First-principles data

formula & space group & system & method & remark & result \\
\hline
monoclinic Y$_6$AlGaN$_8$ & C2/m & lattice fixed to that of Y$_6$ScGaN$_8$ & DFT-LDA & - & theoretical direct gap E$_g$,dir 0.748 eV \\
orthorhombic AgLi$_2$F$_3$ & Immm & pressurized to 4.5 GPa & r2SCAN+D3(BJ) & - & V/N 10.0 Å³ per atom \\
TaSbO5 & P2/m & +2.4% biaxial strain in the (001) plane, other dimensions held & AM05 & - & mean in-plane stress σ$_∥$ (positive = tensile) 9.519 GPa \\
rhombohedral ordered In$_{0.8}$Al$_{0.2}$P & R3m & under biaxial strain of -1% in the (0001) plane & GFN1-xTB (tight binding) & - & V/N 25.1 Å³ per atom \\
Cu3Au-type ScIr$_3$ & - & - & DFT (PBEsol) & - & DOS within ~0.2 eV of E$_F$ 1.005 states/eV per atom; average Fermi velocity 4.180 10⁵ m/s \\
rhombohedral HfSn$_3$O$_8$ & R$\bar{3}$m & - & r2SCAN meta-GGA & - & theoretical E$_g$ 1.69 eV \\
HgSnSeTe & P4/mmm & - & vdW-DF-cx & - & DOS within ~0.2 eV of E$_F$ 0.320 states/eV per atom; average Fermi velocity 6.684 10⁵ m/s \\
Fe2AsI & - & sheet, +0.5% uniaxial strain in its plane, at right angles to a shortest lattice vector & HSE06 hybrid DFT & - & max. atomic spin moment m$_s$ 3.221 Bohr magnetons \\
monoclinic ordered Mg$_{0.375}$Zn$_{0.625}$O & Pm & Pm ordering, 46% unlike pairs & rigid-ion Morse (force field) & - & V/N 11.8 Å³ per atom \\
rhombohedral Ge$_3$Ga$_2$Te$_6$ & R3m & - & r2SCAN meta-GGA & doubtful: it includes the strain energy of another functional's geometry & E$_f$ -0.13 eV per atom \\
Ruddlesden-Popper Sr$_3$Fe$_2$O$_6$ & - & under biaxial strain of -2.4% in the (110) plane & DFT (PBE) & - & V/N 13.4 Å³ per atom \\
tetragonal Ca$_2$SnGeF$_8$ & P4mm & - & DFT-LDA & - & V/N 13.1 Å³ per atom \\